Calculated properties

Compound & Functional & Remark & Result \\
\hline
SiH$_{2}$Cl adsorbate on the Si termination of TiSi(210) (axis convention b < c < a) & RPBE//rev-vdW-DF2 & the same calculation in rev-vdW-DF2 missed its lab check & reaction energy to form it from the gases SiH$_{4}$, HCl and H$_{2}$ -1.09 eV \\
cyclo[CCH2CH2CHCHCH2CH2CH] adsorbed on Al-terminated θ-CuAl2(001) & rev-vdW-DF2 & this method missed its lab check & ΔE$_{form}$ (ref. CH$_{4}$(g) and H$_{2}$(g)) 7.16 eV \\